r2SCAN+U predicts that the copper cadmium oxide Cu2Cd3O5 [C2/c] has a calculated energy gap of 0.19 eV. r2SCAN+U gives the scandium titanium iridium oxide Sc2Ti3IrO12 [P2/c] a calculated energy gap of 0.56 eV. DFT (r2SCAN) gives Cr5Si3 [F222] a shear modulus of 82 GPa and a Young modulus of 199 GPa. r2SCAN+rVV10 predicts that Al2Ga2In2Mn3Te12 [Pmm2] has a bulk modulus B of 30 GPa. DFT (r2SCAN) predicts that AlCa2AsO6 [Cc] (no spin) has a calculated density of 4.54 g cm⁻³ and a cohesive energy Ec of 5.43 eV atom⁻¹. r2SCAN+DMFT at 600 K with a fixed double counting, paramagnetic predicts that Co2PdTe2 [I4/mmm] (double counting: fixed, bands: r2scan, kelvin: 600) has a DMFT gap in the paramagnetic phase of 0.0 eV, a max. long-lived local moment mz (DMFT, PM phase) of 0.74 μ_B and a largest instantaneous local magnetic moment along one axis from DMFT of 1.55 μ_B. DFT (r2SCAN) gives the manganese rhodium hydride Mn3RhH [P63/mmc] a formation enthalpy of -0.24 eV atom⁻¹. DFT (r2SCAN) gives a (100)-oriented surface of scandium titanium manganese silicide Sc2TiMn3Si3 [Amm2] an E_surf of 1.92 J/m2. DFT (r2SCAN) predicts that intermetallic CaIn2 [Imma] has a net spin moment of 0.00 μ_B/atom. r2SCAN+U predicts that V3Si2O8 [C2] has a max. atomic moment of 1.82 μ_B, a saturation magnetization of 0.00 T and a ferromagnetic stabilization energy relative to the lowest competing magnetic order of -125 meV per magnetic atom. DFT (r2SCAN) gives the (010) surface of K10MgSc8GeS20 [P2/m] (remark: may be polar) an E_surf of 0.38 J/m2. DFT (r2SCAN) gives MnTh2N4 [I4/mmm] a calculated energy gap of 0.15 eV.